Simulation summary

| formula | system | theory | remark | E_form^eff (T = 300 °C, vs. bulk crystal at exact stoichiometry) [eV] |
|---|---|---|---|---|
| the Si adatom on Mo/Si-terminated A15 Mo3Si(211) | ideal cut, lowest-energy termination | DFT (PBEsol) | not checked against measurements; this ideal face wouldn't be stable in equilibrium | -0.41 |